{"compound": "ZrTiPt2Si2", "space_group": "P-4m2", "system": "-4.5% equibiaxial strain in (001)", "method": "PBEsol+DMFT", "maximum long-time d-shell magnetic moment in the paramagnetic phase [μB]": 0.000, "largest instantaneous d-electron local moment [μB]": 1.567}
{"compound": "Ag2HgSnS4", "space_group": "I-42m", "method": "HSE", "V/N [Å³/atom]": 24.9}
{"compound": "CrNi5", "space_group": "Cmmm", "method": "optB88-vdW", "remark": "doubtful: it includes the strain energy of another functional's geometry", "heat of formation [eV atom⁻¹]": -0.02}
{"compound": "AcSCl", "space_group": "F-43m", "system": "+1% biaxial strain in (111), no Poisson relaxation", "method": "PET-OMat-S (machine-learned potential)", "E_strained − E_unstrained [meV per atom]": 2.190, "mean biaxial stress (tension positive) [GPa]": 1.160}